First-principles data

compound, space group, case, theory, result, experimental value
Zn2STe, P3m1, -, DFT-r2SCAN, unit-cell edge length a 4.077 angstrom; length of lattice vector c 13.32 angstrom; calculated density 5.031 g/cm3; avg. NN distance rNN 2.437 angstrom, -
cubic Ti4CN3, Pm-3m, at 10 GPa, DFT-r2SCAN, volume 9.3 Å³/atom, -
tetragonal ZrCuSi2, P4/nmm, -2% biaxial strain in the (001) plane, PET-MAD-S 1.6 (machine-learned potential), strain energy per atom 9.220 meV atom⁻¹; mean in-plane stress σ∥ (positive = tensile) -4.981 GPa, -
B3 AlAs, -, +1% biaxial strain in the (001) plane, HSE06@PBE, calculated energy band gap 2.03 eV, "unstrained AlAs (zincblende, F-43m): band gap 2.15 eV (298 K)"